Ru₂N in R3̄m, (112̄0) face, thickness t = 4.1 Å | PET-OMat-S (machine-learned potential) | surface energy 1.5 J/m²